Calculated properties

formula	symmetry	method	width of hyperbolic range [eV]	mean interband ε2 from 800 to 2500 nm
MgHf3Pd4	P4/mmm, No. 123	DFT-r2SCAN	0.00	26
Ir4PdGa5	P4/mmm, No. 123	DFT-r2SCAN	0.00	26
Pt8GaSi2	C2/m, No. 12	DFT-r2SCAN	0.00	30
Mg5ZnGa6	Immm	DFT-r2SCAN	0.00	35
La2Mg4NiPt	Amm2, No. 38	DFT-r2SCAN	0.00	35
Sr2Pd3AgGa4	P-4m2, No. 115	DFT-r2SCAN	0.00	43
Zr4Ir	I4/m	DFT-r2SCAN	0.00	45
Sc5PtAu2	Pbam, No. 55	DFT-r2SCAN	0.00	34
HfPdAu	I4mm, No. 107	DFT-r2SCAN	0.00	8.5
TmZn2	Imma	DFT-r2SCAN	0.00	41
YAuSi	Immm, No. 71	DFT-r2SCAN	0.00	24
Y3As2Se	P-3m1	DFT-r2SCAN	0.00	4.1
Sr2MgIr4Sn3	P-4m2, No. 115	DFT-r2SCAN	0.00	33
La2Au6In	P-3m1	DFT-r2SCAN	0.00	43
CaPdAl9	P6_3/mmc, No. 194	DFT-r2SCAN	0.00	63
TaRu3	P-6m2, No. 187	DFT-r2SCAN	0.00	66